First-principles data

formula, symmetry, system, method, remark, result
monoclinic CoZr2Si2, No. 12, uniaxial [010] strain of +1.6%, r2SCAN+rVV10, -, mean density of states in a window of roughly ±0.2 eV centred on E_F 0.661 states/eV per atom; elastic strain energy 2.365 meV atom⁻¹; stress along the uniaxial loading direction (positive for tension) 3.099 GPa
orthorhombic AlPt4Ti, No. 65, +2% biaxial strain parallel to (001), WC, -, mean density of states in a window of roughly ±0.2 eV centred on E_F 0.427 states/eV per atom
SrAgIn, Imm2, "-2.25% biaxial strain in the (001) plane, other dimensions held", MVS, -, mean density of states in a window of roughly ±0.2 eV centred on E_F 0.497 states/eV per atom
cubic AlNiFeTi, No. 216, -, OFR2, -, mean density of states in a window of roughly ±0.2 eV centred on E_F 0.452 states/eV per atom; average electron speed at the Fermi level 3.041 10⁵ m/s; spin polarisation of the electronic states near the Fermi level 68.66 %; max. atomic spin moment m_s 0.886 Bohr magnetons
orthorhombic BaSbAs, No. 65, at 4.5 gigapascals, DFT (PBEsol), doubtful, mean density of states in a window of roughly ±0.2 eV centred on E_F 0.323 states/eV per atom
YNiGa2, R-3m, on the lattice of YNiSi2, r2SCAN+rVV10, -, "mean density of states in a window of roughly ±0.2 eV centred on E_F 0.441 states/eV per atom; average electron speed at the Fermi level 5.374 10⁵ m/s; isotropically averaged Drude plasma energy 4.934 eV; intraband plasma frequency ω_p (E ∥ ab) 5.640 eV; unscreened plasma frequency along c 3.067 eV; bulk resistivity × MFP, directional mean 13.02 10⁻¹⁶ Ω m²"
tetragonal HgPtW, No. 129, -, vdW-DF3-opt1, -, mean density of states in a window of roughly ±0.2 eV centred on E_F 0.482 states/eV per atom
orthorhombic W2V2CN3, No. 25, -, HSE03, -, mean density of states in a window of roughly ±0.2 eV centred on E_F 0.240 states/eV per atom
cubic RuTiK2C6, No. 225, same cell size and shape as K2TiRuO6, r2SCAN meta-GGA, -, mean density of states in a window of roughly ±0.2 eV centred on E_F 0.410 states/eV per atom
tetragonal ZnCoZrSc, No. 99, shear strain of +4.5% between the [001] and [100] directions, mBEEF, -, mean density of states in a window of roughly ±0.2 eV centred on E_F 0.709 states/eV per atom; average electron speed at the Fermi level 2.874 10⁵ m/s; spin polarisation of the electronic states near the Fermi level -1.74 %; max. atomic spin moment m_s 1.505 Bohr magnetons
cubic Laves phase Cr2Hf, -, -, HISS, -, mean density of states in a window of roughly ±0.2 eV centred on E_F 0.351 states/eV per atom
CuP, Cmcm, on the lattice of RuP, rev-vdW-DF2, -, mean density of states in a window of roughly ±0.2 eV centred on E_F 0.403 states/eV per atom
tetragonal Ag2MgSc3, No. 123, -, MS0, -, mean density of states in a window of roughly ±0.2 eV centred on E_F 0.757 states/eV per atom
monoclinic SnHgCu2Se3Te, No. 8, -0.5% biaxial strain parallel to (010), r2SCAN+D3(BJ)-ATM, -, mean density of states in a window of roughly ±0.2 eV centred on E_F 0.054 states/eV per atom; elastic strain energy 0.397 meV atom⁻¹; avg. in-plane stress (+ = tension) -0.487 GPa
Ti4NbCo5, P4/mmm, -, AM05, -, mean density of states in a window of roughly ±0.2 eV centred on E_F 1.093 states/eV per atom; spin polarisation of the electronic states near the Fermi level 6.34 %; max. atomic spin moment m_s 0.603 Bohr magnetons
TiNb6In, Pm-3, -, WC, -, mean density of states in a window of roughly ±0.2 eV centred on E_F 1.248 states/eV per atom